DFT results

With r2SCAN meta-GGA, we obtain for Pr₅Pt₃Au in P6₃/mcm a crystallographic density Dx of 10.45 g/cc, an E_compound − E_competing phases of 138 meV/atom and a DOS(EF) of 0.75 per eV per atom.
With r²SCAN+rVV10, we obtain for Cs5Lu3Cr2S10 in C2/m a crystallographic density Dx of 5.26 g/cc, an E_compound − E_competing phases of 40 meV/atom and an E_coh of 4.52 eV/atom.